Computed values

crystal, space group, case, theory, remark, isotropic hyperfine parameter A_iso of ¹⁴N [MHz], ¹⁴N dipolar HFCC A_dip (A∥ = A_iso + 2A_dip) [MHz], quadrupolar coupling constant CQ for nitrogen-14 [MHz], spin density integrated over the atom's Voronoi cell [electrons]
wurtzite AlN, P63mc, "Sc on Al's site next to interstitial H, charge 0, spin 1/2, about Cs symmetry, nucleus: N with 3 Al at 1.87 to 1.88 Å, 1 Sc at 2.11 Å and 1 H at 2.15 Å, 2.15 Å from the atom with the most spin", PBEsol on HSE06 geometries, this charge is never the stable one, 8.04, 3.59, -0.69, 0.068